First-principles data

crystal  space group  theory  result
tetragonal BeGa₂Se₄  I4̄  r2SCAN+rVV10  density 5.00 g/cc; energy relative to the most stable decomposition products -10 meV per atom; E_coh per atom 3.74 eV/atom
orthorhombic MnSi₆C₅N₂  Cmc2₁  r²SCAN  ΔHf -0.5 eV/atom
monoclinic LuCdF₅  C2/c  PBE0  volume per atom 17 Å^3/atom
orthorhombic ZnSi₃P₂  Cmc2₁  HSEsol  volume per atom 19 Å^3/atom